DFT results

DFT-HSE06 run on Fe2RuOsP8 (No. 12), -1% uniaxial strain along [001] finished: mean atomic volume = 13 Å³/atom
DFT-HSE06 run on ZrNi2Ge2 (No. 139) finished: minimum optical phonon frequency ω_min at the Γ point (imaginary modes negative) = 112.8 cm⁻¹
DFT-PBEsol run on RhRb3H6 (No. 225) finished: mean atomic volume = 16 Å³/atom
r2SCAN+rVV10 run on AlPt2V (No. 225) finished: net magnetic moment μ = 0.6 μB per atom